DFT results

crystal & symmetry & theory & result \\
\hline
Ti2Fe2AlC3 & P63/mmc & r²SCAN & net magnetic moment μ 0.00 Bohr magnetons per atom \\
potassium mercury fluoride KHgF$_3$ & Pnma & r²SCAN+rVV10 & shear elastic modulus 12 GPa; elastic modulus 33 GPa \\